{"formula": "Mg2GaSbO6", "sg": "R3", "xc": "DFT-r2SCAN", "net magnetic moment μ [μB per atom]": 0.00}
{"formula": "bulk Si + 3 O (config. 678558)", "xc": "Our DFT code (PBEsol)", "energy referenced to the starting point [eV]": -0.30}
{"formula": "CsTh3As4", "sg": "R-3m", "xc": "DFT-r2SCAN", "density [g cm⁻³]": 7.43, "decomposition energy ΔE_d (compound minus competing phases) [meV per atom]": -7, "atomisation energy per atom [eV atom⁻¹]": 5.13, "density of states at the Fermi level [per eV per atom]": 0.29}
{"formula": "Ga-doped Si with a doping level of 10^20.25 cm⁻³ and a growth temperature of 700 °C", "xc": "VASP (PBEsol with hybrid band edges)", "log10 of the p-type carrier density in 1/cm³": 20.22, "acceptor ionisation energy [eV]": 0.0431, "supersaturation of the dopant [eV]": 0.538}
{"formula": "NaAgSc2O4", "sg": "P-3m1", "xc": "DFT-r2SCAN", "formation energy from the elements [eV atom⁻¹]": -2.81}
{"formula": "CsPt2Si2(001) surface", "sg": "I4/mmm", "xc": "DFT-r2SCAN", "work function Φ [eV]": 0.84}
{"formula": "Mg–As in Al8Ga28N36", "xc": "HSE06 with charge correction, and PBE+U band edges corrected to HSE06", "trap level above the valence band edge [eV]": 1.413, "PL energy [eV]": 1.96}
{"formula": "PbThI6", "sg": "P-31c", "xc": "r2SCAN+rVV10", "volume [Å³/atom]": 44.4}